Computed values

crystal & space group & case & method & remark & result \\
\hline
wurtzite gallium(III) antimonide & - & +2.4% (0001) biaxial strain & GGA-PBE & - & average volume per atom 31.2 Å³ per atom \\
YGa$_2$InN$_4$ (yttrium gallium indium nitride) & I-4m2 & - & MACE-MPA-0 (machine-learned potential) & - & lowest optical-branch frequency at the BZ center (negative for an imaginary mode) -257.2 cm^-1 \\
Ga$_3$InSSe$_3$ & P3m1 & -2.4% (0001) biaxial strain & PBE+D3(BJ) & - & direction-averaged hole mass m$_h$ (harmonic mean) 0.303 m₀; strain energy 10.03 meV per atom; mean in-plane stress σ$_∥$ (positive = tensile) -2.796 GPa \\
Hf2ZrTiO8 & Pmm2 & at 4.5 GPa & GGA-PBEsol & - & computed energy gap 2.72 eV \\
calcium hydride bromide & P6$_3$/mmc & - & GW (G₀W₀@PBE) & - & computed minimum direct energy gap 5.620 eV \\
Fe$_3$Sb (iron antimonide) & Pm-3m & - & GGA-PBEsol & - & theoretical density 9.013 g/cc; nearest-neighbor distance averaged over all atoms 2.661 Å; lattice parameter a 3.763 Å; avg. NN distance at the Fe site (12 neighbors) 2.661 Å \\
intermetallic PdAu & Pm-3m & in the PdCu lattice & r2SCAN meta-GGA & - & bulk modulus B$_0$ 461 GPa \\
intermetallic LaPb$_3$ & Pm-3m & in the LaSn$_3$ lattice & PET-OMAD-S (machine-learned potential) & - & longitudinal sound velocity v$_l$ (polycrystalline) 2.774 km s⁻¹; S-wave velocity of the polycrystalline material 0.962 km s⁻¹; elastic-constant Debye temperature T$_D$ 109.1 K \\
monoclinic InGaAl4N6 & #8 & (010)-plane biaxial strain: -1% & GGA-PBE & - & computed energy gap 2.39 eV \\
CO$_6$Sn$_2$ & C222 & - & PBEsol+D3 & doubtful & direction-averaged hole mass m$_h$ (harmonic mean) 4.746 m₀ \\
TlAlH$_4$ (thallium aluminum hydride) & C2/c & - & WC & - & direction-averaged hole mass m$_h$ (harmonic mean) 0.473 m₀ \\
STe$_7$W$_4$ & P3m1 & - & rev-vdW-DF2 & doubtful: the gap is so narrow that the bands may be crossed or inverted & computed minimum direct energy gap 0.226 eV \\